Calculated properties

According to r2SCAN meta-GGA, Ti2RuOs (Fm-3m) has a calculated VBM–CBM gap of 0.00 eV.